First-principles data

P-31m BaSb2O6(11-20)/Cmce LaOS(201) stack
functional: r2SCAN+rVV10
interfacial work of separation: 1.56 J m⁻²
shortest film–substrate distance: 1.96 Å
dipole potential step across the interface: 0.480 eV

Fm-3m CrN(100)/Pm-3m RbMnF3(100) stack
functional: r2SCAN+rVV10
interfacial work of separation: 1.88 J m⁻²
shortest film–substrate distance: 2.07 Å
dipole potential step across the interface: 1.05 eV

bilayer AgC2N2H2S2Cl
functional: r2SCAN+rVV10
work of adhesion: 0.314 J m⁻²
shear-mode force constant per unit area: 15.7 GPa/nm
vertical distance between the layers' facing surface atoms: 0.976 Å

Im-3m Na(110)/Pnma GdGaO3(100) stack
functional: r2SCAN+rVV10
remark: this method failed a lab check: work of separation
interfacial work of separation: 0.955 J m⁻²

Fm-3m SrSe(100)/Pnnm In4Te3(010) stack
functional: r2SCAN+rVV10
interfacial work of separation: 0.273 J m⁻²
shortest film–substrate distance: 3.35 Å
dipole potential step across the interface: -0.953 eV

Cmcm Sr2Ta2O7(010) on F-43m LiAlSi(100)
functional: r2SCAN+rVV10
interfacial work of separation: 1.13 J m⁻²
shortest film–substrate distance: 1.79 Å
dipole potential step across the interface: -0.558 eV

P-6m2 TaN(10-10)/R-3m BaTiF6(11-20) stack
functional: r2SCAN+rVV10
remark: this method failed a lab check: work of separation
interfacial work of separation: 0.423 J m⁻²

P-3m1 CaCd2As2(0001)/P-3m1 SrMg2As2(0001) stack
functional: r2SCAN+rVV10
interfacial work of separation: 1.50 J m⁻²
shortest film–substrate distance: 2.76 Å
dipole potential step across the interface: 0.638 eV

P4/mbm Nb3Si2(110)/Cmc21 BaZnF4(010) stack
functional: r2SCAN+rVV10
remark: this method failed a lab check: work of separation
interfacial work of separation: 0.607 J m⁻²

I-42d AgGaS2(101)/Pc Ag2ZnSiS4(010) stack
functional: r2SCAN+rVV10
interfacial work of separation: 0.423 J m⁻²
shortest film–substrate distance: 2.34 Å
dipole potential step across the interface: -0.0715 eV

Fm-3m KI(100)/Fm-3m Rb2SnCl6(100) stack
functional: r2SCAN+rVV10
interfacial work of separation: 0.161 J m⁻²
shortest film–substrate distance: 3.14 Å
dipole potential step across the interface: 0.314 eV

Fm-3m NaF(100)/Pnma GeSe(100) stack
functional: r2SCAN+rVV10
interfacial work of separation: 0.256 J m⁻²
shortest film–substrate distance: 3.03 Å
dipole potential step across the interface: -0.0889 eV

P-6m2 WC(10-10)/C2/c Y2SiO5(10-1) stack
functional: r2SCAN+rVV10
remark: this method failed a lab check: work of separation
interfacial work of separation: 0.938 J m⁻²

Immm Li2PdO2(001)/P63mc ZnO(10-10) stack
functional: r2SCAN+rVV10
interfacial work of separation: 0.968 J m⁻²
shortest film–substrate distance: 1.84 Å
dipole potential step across the interface: -1.12 eV

I-42d CuInS2(110) on Pm-3m KMgH3(110)
functional: r2SCAN+rVV10
interfacial work of separation: 1.09 J m⁻²
shortest film–substrate distance: 1.93 Å
dipole potential step across the interface: 0.997 eV

R-3m NaInS2(10-14) on R-3m Bi2Te3(0001)
functional: r2SCAN+rVV10
interfacial work of separation: 0.298 J m⁻²
shortest film–substrate distance: 3.30 Å
dipole potential step across the interface: 0.103 eV

Pm-3m CoGa(110)/Pm-3m LaMg(110) stack
functional: r2SCAN+rVV10
interfacial work of separation: 2.69 J m⁻²
shortest film–substrate distance: 2.54 Å
contact potential difference (CPD): 1.63 eV

Pnma YCuS2(100)/P4/nmm BaHCl(001) stack
functional: r2SCAN+rVV10
interfacial work of separation: 0.360 J m⁻²
shortest film–substrate distance: 2.79 Å
dipole potential step across the interface: 0.581 eV

P6/mmm NbAu2(10-10)/R-3m Y2C(0001) stack
functional: r2SCAN+rVV10
interfacial work of separation: 3.58 J m⁻²
shortest film–substrate distance: 2.72 Å
contact potential difference (CPD): 1.38 eV

Ia-3 Lu2O3(110) on R-3m NaLuS2(10-11)
functional: r2SCAN+rVV10
interfacial work of separation: 1.13 J m⁻²
shortest film–substrate distance: 2.14 Å
dipole potential step across the interface: -1.57 eV

Fm-3m LaH2(110)/Fm-3m TaN(100) stack
functional: r2SCAN+rVV10
interfacial work of separation: 1.51 J m⁻²
shortest film–substrate distance: 1.88 Å
contact potential difference (CPD): -1.41 eV

Ia-3 Pr2O3(110)/Pm-3m BaSnO3(110) stack
functional: r2SCAN+rVV10
interfacial work of separation: 2.19 J m⁻²
shortest film–substrate distance: 2.06 Å
dipole potential step across the interface: -1.39 eV

I41/amd YSi2(001)/Fm-3m CaSe(100) stack
functional: r2SCAN+rVV10
remark: this method failed a lab check: work of separation
interfacial work of separation: 0.512 J m⁻²

F-43m AlAs(110)/Cmc21 Ge2ON2(110) stack
functional: r2SCAN+rVV10
interfacial work of separation: 1.50 J m⁻²
shortest film–substrate distance: 1.79 Å
dipole potential step across the interface: 0.450 eV